{"compound": "LaMnAuGe2", "space_group": "I-4m2", "method": "r²SCAN", "principal component of the electric field gradient at the lanthanum site [×10²¹ V/m²]": 1.44, "lanthanum electric field gradient (EFG) asymmetry parameter": 0.00, "abs(C_Q) for La [MHz]": 7.19, "highest nuclear quadrupole resonance frequency of lanthanum [MHz]": 1.54, "principal component of the electric field gradient at the manganese site [×10²¹ V/m²]": -2.10, "manganese electric field gradient (EFG) asymmetry parameter": 0.00}
{"compound": "MoInZnO4", "space_group": "#74", "method": "HSE", "computed E_g^dir [eV]": 1.84}
{"compound": "InAuY", "space_group": "#189", "method": "r²SCAN", "reflectance dip wavelength [nm]": 510, "dip reflectivity R_dip [%]": 44}
{"compound": "InRbCs2As2", "space_group": "#72", "method": "r2SCAN+rVV10", "electron effective mass along the a axis [m₀]": 0.17, "electron effective mass along c [m₀]": 0.19, "conduction-band effective mass along b [m₀]": 0.23}